First-principles data

Calculations on a palladium-for-rhodium substitution (Pd$_{\mathrm{Rh}}$) in tetragonal YbRh$_{2}$Si$_{2}$ (YRS) in No. 139 (1 in 10) with GGA-PBEsol yield a density of electronic states g(E) within roughly 0.4 eV on either side of the Fermi level of 2.297 states/eV per atom.

With r²SCAN, we obtain for rhombohedral Cu$_{3}$Rh$_{3}$S$_{8}$ in No. 166 a density of electronic states g(E) within roughly 0.4 eV on either side of the Fermi level of 0.627 states/eV per atom.

With HISS, we obtain for tetragonal RuCo$_{3}$Sc$_{4}$C$_{8}$ in No. 121 a density of electronic states g(E) within roughly 0.4 eV on either side of the Fermi level of 0.166 states/eV per atom and a mixing enthalpy with respect to P4/nmm ScRuC$_{2}$ and P4/nmm ScCoC$_{2}$ of 3.275 meV atom⁻¹.

With r²SCAN, we obtain for a sodium-for-strontium substitution (Na$_{\mathrm{Sr}}$) in monoclinic ZnSrF$_{5}$ in No. 15 (1 in 4) (remark: doubtful: the average over energy may be far from the value at the Fermi level itself, and can even change the other way) a density of electronic states g(E) within roughly 0.4 eV on either side of the Fermi level of 0.642 states/eV per atom.

Calculations on Sc2AgZn in Pmma with GGA-PBEsol yield a density of electronic states g(E) within roughly 0.4 eV on either side of the Fermi level of 0.916 states/eV per atom.

Calculations on a platinum-for-palladium substitution (Pt$_{\mathrm{Pd}}$) (site 3 of 3) in monoclinic Zn$_{6}$Pd$_{5}$ in No. 12 (1 in 15) with GGA-PBEsol yield a density of electronic states g(E) within roughly 0.4 eV on either side of the Fermi level of 0.308 states/eV per atom.

With vdW-DF3-opt1, we obtain for Ba2Sr2Cu in P4/mmm a density of electronic states g(E) within roughly 0.4 eV on either side of the Fermi level of 1.127 states/eV per atom.

Calculations on tetragonal Ru$_{4}$YP$_{2}$ in No. 136 with LDA yield a density of electronic states g(E) within roughly 0.4 eV on either side of the Fermi level of 0.769 states/eV per atom.

Calculations on a neutral vacant molybdenum site (Va$_{\mathrm{Mo}}$) (next to 10 Si) in tetragonal Mo$_{2}$W$_{2}$GeSi$_{7}$ in No. 99 (48-atom cell) with SOGGA yield a density of electronic states g(E) within roughly 0.4 eV on either side of the Fermi level of 0.171 states/eV per atom.

With r²SCAN, we obtain for neutral carbon in an interstitial position (C$_{\mathrm{i}}$) in tetragonal GaCuPd$_{6}$ in No. 123 (32-atom cell) a density of electronic states g(E) within roughly 0.4 eV on either side of the Fermi level of 0.762 states/eV per atom.

With HSE, we obtain for a neutral vacant oxygen site (Va$_{\mathrm{O}}$) in rhombohedral NbSrO$_{3}$ in No. 167 (40-atom cell) a density of electronic states g(E) within roughly 0.4 eV on either side of the Fermi level of 0.253 states/eV per atom.

Calculations on monoclinic Sc$_{3}$PTe in No. 11 with vdW-DF yield a density of electronic states g(E) within roughly 0.4 eV on either side of the Fermi level of 0.830 states/eV per atom.